Simulation summary

## HfSnO$_{4}$ (Pnc2)
TPSS results
remark: doubtful: it includes the strain energy of another functional's geometry
SnO$_{2}$–HfO$_{2}$ mixing energy (Pbcn endmembers as reference): 13.57 meV per atom

## GaAl$_{6}$PAs$_{6}$ (R3m), neutral native phosphorus interstitial, supercell size: 42 atoms, reference: pure elements
r²SCAN results
formation energy: 2.9 eV

## HfO$_{2}$ (C2/m), (110) slab, 8.9 Å slab
LAK results
VBM depth below vacuum: 7.5 eV

## ZrNiCuSi$_{2}$ (I-4m2)
PBEsol results
near-Fermi-level density of states (DOS, window half-width ≈ 0.4 eV): 0.302 states/eV per atom

## ZrPtSSe3 (Cm), sheet, 1 layer
r²SCAN+rVV10 results
remark: doubtful
electron affinity χ: 4.8 eV

## ordered SnSe$_{0.5}$S$_{0.5}$Te (Pm)
r²SCAN+rVV10 results
near-Fermi-level density of states (DOS, window half-width ≈ 0.4 eV): 0.241 states/eV per atom
SnSTe–SnSeTe mixing energy (P21/m endmembers as reference): 1.589 meV per atom

## PrSF (P4/nmm), (100) slab, 3.9 Å slab
GAM results
workfunction: 5.5 eV

## SrPdIn4 (P21/m), Au substituting for Pd, 1 in 4
HSE12 results
near-Fermi-level density of states (DOS, window half-width ≈ 0.4 eV): 0.294 states/eV per atom

## Ag2HgGeTe4 (I-4), neutral Ag vacancy (site 2 of 2), 32-atom cell, from the pure elements
r²SCAN+D3(BJ)+SOC results
formation energy: 0.4 eV

## TaWMoP$_{3}$ (P-6m2), molybdenum-site chromium, 1 in every 6 substituted
r²SCAN+rVV10 results
near-Fermi-level density of states (DOS, window half-width ≈ 0.4 eV): 0.421 states/eV per atom

## Y2PtPd5 (Pbam), neutral Kr interstitial, 32-atom cell
HISS results
near-Fermi-level density of states (DOS, window half-width ≈ 0.4 eV): 0.223 states/eV per atom

## MnCoPdNi (P4$_{2}$/mmc), cobalt-site platinum, 1 in every 8 substituted
SevenNet-0 (machine-learned potential) results
energy of substitution: -0.9 eV

## MgO2 (Pa-3)
r²SCAN results
V/N: 9 Å³/atom

## La$_{2}$CuO$_{4}$ (Cmce)
WC results
near-Fermi-level density of states (DOS, window half-width ≈ 0.4 eV): 0.159 states/eV per atom

## Sc$_{3}$Co$_{2}$Al$_{4}$ (P-6), aluminum-site tin (8-fold site), 1 in every 12 substituted
PBEsol+DMFT results
maximum long-time d-shell magnetic moment in the paramagnetic phase: 0.172 μ_B
largest equal-time local magnetic moment of any d shell: 1.442 μ_B

## Hf$_{6}$MnZn$_{5}$ (Immm)
vdW-DF-cx results
near-Fermi-level density of states (DOS, window half-width ≈ 0.4 eV): 0.493 states/eV per atom

## BaMg2Si2 (I4/mmm), (100) surface, 11.5 Å film
HSEsol results
computed band gap: 0.0 eV

## YMnFeGe$_{2}$ (I-4m2), (100) slab, 5.8 Å slab
PBEsol results
total magnetic moment per atom: 0.8 μ_B/atom

## B1 ZrC, zirconium-site cerium, 1 in every 16 substituted
PBEsol results
energy of substitution: 2.5 eV

## Ba$_{2}$CaTaO$_{6}$ (C2/m), calcium-site sodium, 1 in every 4 substituted
PBEsol results
near-Fermi-level density of states (DOS, window half-width ≈ 0.4 eV): 0.947 states/eV per atom

## Cu$_{2}$In$_{2}$SiS$_{6}$ (Cc), neutral silicon vacancy, supercell size: 44 atoms, reference: pure elements
r²SCAN results
formation energy: 3.5 eV

## perovskite GdScO$_{3}$
SCAN+rVV10 results
total magnetic moment per atom: 1.4 μ_B/atom

## NbCoB$_{2}$ (Pnma), (010) slab, 6.3 Å slab
PBEsol results
workfunction: 4.6 eV

## CsTaAs$_{2}$O$_{8}$ (C2/m)
HSE06 results
average distance from As to its 4 nearest neighbors: 1.686 Å